DFT results

Task: estimate the r2SCAN+rVV10 result for InSe3Si in No. 12.
Answer: elastic shear modulus 18 GPa and elastic modulus 46 GPa

Q: What does r2SCAN give for O8Pd3Sn in No. 6?
A: The volume per atom is 12.2 Å3/atom.

Q: What does r2SCAN+rVV10 give for Mg3B2 in R-3m?
A: The formation energy per atom is -0.09 eV/atom.

Q: What does a model fitted to full electron-phonon transport (PBEsol, on bands fitted to HSE06's, with spin-orbit coupling) give for BeGeN2 in No. 26 (carriers: holes)?
A: The maximum p-type power factor (direction-averaged, from a model fitted to full matrix elements) is 19 μW/(cm K²).